{"formula": "hydroxylated (101) face of α-cristobalite SiO2 with 4.9 OH nm⁻² present as single silanols", "case": "band of the O-C stretch of CH3 bonded to O (mixed with the Hf-O stretch of O bonded to C and Hf; the higher in wavenumber of 2 such; one mode per cell) at the reacting site after the step O-Hf(OMe)3* + H2S → O-Hf(OMe)2(SH)* + MeOH (earlier: Hf(OMe)4 monomer binds at O-H and loses OMe as MeOH), 1.6 nm² cell", "xc": "rev-vdW-DF2", "remark": "the product may have lower forms", "mean internuclear distance r of the bonds taking part in the stretch [Å]": 1.403}